DFT results

Within r2SCAN on r2SCAN+rVV10 geometries, the reaction Si-O + H2O → Si-OH + H-O of one molecule with one Si-O bond in amorphous SiO2 of low density (at one 1.63 Å bond picked for a low transition state, with the attacked Si bonded to 4 O, and the leaving O to 2 Si at an angle of 125° to the bond) (remark: barely checked against measurements; the glass is a bond-switching model; probably about 0.2 eV too low, to judge by coupled cluster on molecules) is found to have a transition-state energy (relative to the free gas and the empty glass) of 0.56 eV and an activation barrier (from the molecule's lowest state beside the bond) of 0.95 eV. The reaction N-H* + HfCp(NMe2)3 → N-Hf(C5H5)(NMe2)2* + HNMe2 (HfCp(NMe2)3 = (cyclopentadienyl)tris(dimethylamido)hafnium) at a full inhibitor layer of benzenethiol (bound by PhSH + NH2* → C6H5S* + NH3; 3.4 per nm²), less one molecule per cell, on a-Si$_3$N$_4$ slab terminated by NH$_2$ (4.3 nm⁻²) and NH (4.3 nm⁻²) (lateral cell area: 1.16 nm²) was studied in r2SCAN+rVV10 (remark: not checked against measurements; its edge-sharing tetrahedra may be unusually reactive; one patch of a glass that a learned potential made; the slab has a lower form), where its transition-state energy (relative to the separated reactants) equals 0.81 eV, its activation barrier (from the adsorbed state) equals 1.68 eV, its shift of the transition-state energy by the inhibitor (inhibited less uninhibited surface, each at its best site) equals 1.29 eV, its reaction energy (from the separated reactants to the adsorbed products) equals 0.71 eV and its reaction energy (from the separated reactants to the separated products) equals 0.18 eV. The reaction [C2H5O]* + Ru(tmm)(CO)3 → [C2H5O]Ru(tmm)(CO)2* + CO (Ru(tmm)(CO)3 = tricarbonyl(trimethylenemethane)ruthenium) at a full inhibitor layer of ethanol (bound by EtOH + OH* → C2H5O* + H2O; 4.1 per nm²), less one molecule per cell, on amorphous TiO2 with 4.1 OH per nm² (1.46 nm² cell) was studied in ωB97M-V//r2SCAN+rVV10 (remark: not checked against measurements; an unconfirmed saddle; one patch of a glass that a learned potential made), where its transition-state energy (relative to the separated reactants) equals 0.90 eV and its activation barrier (from the adsorbed state) equals 1.61 eV. The reaction HfCl4 → HfCl3* + Cl* at a full inhibitor layer of iodoethane (bound by EtI → C2H4* + I* + ½ H2; 2.7 per nm²), less one molecule per cell, on W (110), bare (lateral cell area: 1.48 nm²) was studied in optB88-vdW//r2SCAN+rVV10 (remark: not checked against measurements; a lower path may exist; from a constrained structure, not a true saddle; the inhibitors move aside, over an unknown barrier; the reference layer relaxed to a lower form; the top may be a constrained point on the way into the layer), where its transition-state energy (relative to the separated reactants) equals -0.56 eV and its shift of the transition-state energy by the inhibitor (inhibited less uninhibited surface, each at its best site) equals 1.89 eV. Within optB88-vdW//r2SCAN+rVV10, the reaction Hf(NMe2)4 → C8H23HfN4* + H* (by C-H scission; Hf(NMe2)4 = tetrakis(dimethylamido)hafnium) at a full inhibitor layer of CF3COOH (bound by CF3COOH → C2O2F3* + ½ H2; 6.1 per nm²) on bare Cu(111) (1.48 nm² cell) (remark: not checked against measurements; a higher saddle may lie on the way; a surface atom is drawn up, over an unknown barrier; an unconfirmed saddle; the inhibitors move aside, over an unknown barrier) is found to have a transition-state energy (relative to the separated reactants) of 1.71 eV. The reaction WCl5 → WCl4* + Cl* at a full inhibitor layer of acetylacetone (enol) (bound by Hacac → C5H7O2* + ½ H2; 3.4 per nm²), less one molecule per cell, on bare TiN(100) (1.78 nm² cell) was studied in rev-vdW-DF2//r2SCAN+rVV10 (remark: not checked against measurements; from a constrained structure, not a true saddle), where its transition-state energy (relative to the separated reactants) equals -2.27 eV, its activation barrier (from the adsorbed state) equals 0.02 eV and its shift of the transition-state energy by the inhibitor (inhibited less uninhibited surface, each at its best site) equals 1.99 eV. Within r2SCAN+rVV10, the reaction HfCp(NMe2)3 → C11H22HfN3* + H* (by C-H scission; HfCp(NMe2)3 = (cyclopentadienyl)tris(dimethylamido)hafnium) at a full inhibitor layer of 1-hexyne (bound by BuCCH → C6H9* + ½ H2; 6.3 per nm²) on Ru (0001), bare (lateral cell area: 1.57 nm²) (remark: not checked against measurements; from a constrained structure, not a true saddle) is found to have a transition-state energy (relative to the separated reactants) of 8.12 eV, an activation barrier (from the adsorbed state) of 8.75 eV and a shift of the transition-state energy by the inhibitor (inhibited less uninhibited surface, each at its best site) of 11.17 eV. The reaction Hf(NEtMe)4 → HfC12H32N4(H)* (in which the surface's O-H bond parts, with what it took from the surface in brackets; Hf(NEtMe)4 = tetrakis(ethylmethylamido)hafnium) at a full inhibitor layer of butylphosphonic acid (bound by BuPO3H2 + OH* → PC4H10O3* + H2O; 3.3 per nm²) on amorphous HfO$_2$ with 6.7 OH per 100 Å² of surface (lateral cell area: 1.19 nm²) was studied in ωB97M-V//r2SCAN+rVV10 (remark: not checked against measurements; an unconfirmed saddle; one patch of a glass that a learned potential made), where its transition-state energy (relative to the separated reactants) equals 0.68 eV, its activation barrier (from the adsorbed state) equals 1.58 eV and its shift of the transition-state energy by the inhibitor (inhibited less uninhibited surface, each at its best site) equals 2.33 eV. Within ωB97M-V//r2SCAN+rVV10, the reaction O-[C4H12NSi]* + Ru(EtCp)2 → O-Ru(EtCp)* + [C4H12NSi]EtCp (Ru(EtCp)2 = bis(ethylcyclopentadienyl)ruthenium) at a full inhibitor layer of bis(dimethylamino)dimethylsilane (bound by SiMe2(NMe2)2 + H* → SiC4H12N* + C2H7N; 1.8 per nm²) on amorphous Al$_2$O$_3$ with 7.2 OH per 100 Å² of surface (lateral cell area: 1.11 nm²) (remark: not checked against measurements; from a constrained structure, not a true saddle; one patch of a glass that a learned potential made; the slab has a lower form) is found to have a transition-state energy (relative to the separated reactants) of 5.47 eV and an activation barrier (from the adsorbed state) of 6.28 eV. Within PBE0-D3(BJ) on r2SCAN+rVV10 geometries, the reaction Si-CH3 + H2O → Si-OH + CH4 of one molecule with one Si-CH3 bond in methylated silica glass (SiCOH) with three Si atoms for every two methyl groups (simulation cell Si$_{27}$C$_{18}$O$_{45}$H$_{54}$) (attack at the Si of one SiO3C1 unit, 1.83 Å bond picked for low saddle-point energy, leaving C attached to 3 H and 1 Si at 110°, 111° and 113° to this bond) (remark: barely checked against measurements; the glass is a bond-switching model; probably about 0.2 eV too low, to judge by coupled cluster on molecules) is found to have a transition-state energy (relative to the free gas and the empty glass) of 1.69 eV and an activation barrier (from the molecule's lowest state beside the bond) of 2.03 eV. Within optB88-vdW//r2SCAN+rVV10, the reaction C2H5O* + H2O → EtOH + OH* at a full inhibitor layer of ethanol (bound by EtOH → C2H5O* + ½ H2; 5.9 per nm²) on Mo (110), bare (lateral cell area: 1.54 nm²) (remark: r2SCAN+rVV10 missed its lab check on layers' densities and losses; a barrierless path may exist; the reference surface relaxed to a lower form) is found to have a transition-state energy (relative to the separated reactants) of -0.46 eV. The reaction O-H* + HfCl4 → O-HfCl3* + HCl at a full inhibitor layer of trimethoxy(propyl)silane (bound by Si(nPr)(OMe)3 + H* → SiC5H13O2* + CH4O; 1.6 per nm²), less one molecule per cell, on amorphous Ta$_2$O$_5$ with 4.7 OH per 100 Å² of surface (lateral cell area: 1.27 nm²) was studied in optB88-vdW//r2SCAN+rVV10 (remark: not checked against measurements; one patch of a glass that a learned potential made; the slab has a lower form), where its transition-state energy (relative to the separated reactants) equals -1.19 eV, its activation barrier (from the adsorbed state) equals 0.55 eV, its shift of the transition-state energy by the inhibitor (inhibited less uninhibited surface, each at its best site) equals 0.14 eV and its reaction energy (from the separated reactants to the separated products) equals -1.56 eV.